Computed values

## ruthenium metal (Ru) (space group P63/mmc), substitutional-interstitial Si-H pair (Si on the Ru site), 96-site supercell, 2.14 Å apart, sharing 4 host neighbours, H beside 5 Ru
DFT (r2SCAN) results
relaxation volume difference ΔΩ_rel (pair minus sum of isolated defects): 0.1 Å3
maximum displacement d_max of the host atoms: 0.06 angstrom
q_Bader(Si): 0.42 e
shortest Si-Ru interatomic distance: 2.54 angstrom
Si off-site displacement: 0.15 angstrom
q_Bader(H): -0.22 e